Computed values

Within DFT-r2SCAN, InRh₆Zn₅ in Immm, orthorhombic is found to have a CIELAB lightness of 76, a redness (a*) of -3, a b* of -1 and a C* (CIELAB color) of 3.